Simulation summary

compound & case & method & result \\
\hline
C$_2$H$_6$ adsorbed on the clean Ni(111) surface & molecular adsorption, coverage 1.20 nm⁻² & r²SCAN+rVV10 & shortest nonbonded H···Ni distance between adsorbate H and surface Ni 2.32 angstrom; largest change in C–H bond distance upon adsorption 0.012 angstrom; maximum change in C–C bond length upon adsorption -0.004 angstrom \\
CHF3 adsorbed on bare NiAl(110) & coverage 1.08 per nm², intact & r²SCAN+rVV10 & shortest nonbonded H···Ni distance between adsorbate H and surface Ni 2.99 angstrom; largest change in C–F bond distance upon adsorption 0.005 angstrom; largest change in C–H bond distance upon adsorption 0.002 angstrom \\